Q: What does r²SCAN give for Ti6TaMoGe4 [C2/m]?
A: The mass density is 7.512 g/cm³, the mean NN distance is 2.690 Å, the a-axis length is 8.446 Å, the lattice parameter b is 7.025 Å, the c-axis lattice parameter is 6.706 Å and the conventional unit-cell parameter β is 108.3 °.

Task: estimate the HSE06 result for Sr4SeS5 [Cm].
Answer: calculated lowest direct bandgap 2.732 eV

Task: estimate the optB88-vdW result for MoAlGe [P3212].
Answer: volume 15 A^3/atom

Q: What does PET-MAD-S 1.6 (machine-learned potential) give for Ga5As3Sb2 [Imm2]?
A: The ΔH$_{f}$ is -0.3 eV atom⁻¹.

Task: estimate the PET-OMat-S (machine-learned potential) result for Y2Sc2Si2N [I4/mmm].
Answer: modulus of rigidity (Hill average) 59.43 GPa, isotropic Young's modulus in the Voigt–Reuss–Hill (VRH) scheme 147.1 GPa, stiffness matrix element C11 197.7 GPa, stiffness matrix element C12 47.49 GPa, stiffness matrix element C13 47.29 GPa and stiffness matrix element C33 164.6 GPa

Task: estimate the HSEsol result for Ag4CuIn [P3m1].
Answer: density of states within about 0.2 eV of the Fermi energy 0.215 states/eV per atom

Q: What does r²SCAN give for In3Al5P6Sb2 [R3m]?
A: The density of states within about 0.4 eV of the Fermi energy is 0.061 states/eV per atom.

Q: What does PBEsol give for LiBa2O6I [Fm-3m] (remark: without LO-TO splitting)?
A: The highest Γ-point phonon frequency is 681 cm⁻¹.

Task: estimate the HISS result for trigonal Nb$_{2}$Ru [P-3m1] (at 4 gigapascals).
Answer: density of states within about 0.2 eV of the Fermi energy 0.284 states/eV per atom

Q: What does HSE06 give for monoclinic LaNbS$_{4}$ [C2/c]?
A: The volume is 23 A^3/atom.

Task: estimate the r²SCAN result for La2CdPbO4Br2 [Amm2].
Answer: ω$_{max}$(Γ) of the simulation cell 554.8 cm⁻¹ and mixing enthalpy with respect to I4mm LaPbO$_{2}$Br and I4mm LaCdO$_{2}$Br -1.274 meV/atom

Q: What does PBEsol give for orthorhombic Be$_{2}$Cd$_{3}$STe$_{4}$ [Imm2]?
A: The wavenumber of the lowest-lying optical phonon at the Brillouin zone centre (negative if imaginary) is 29.58 cm⁻¹.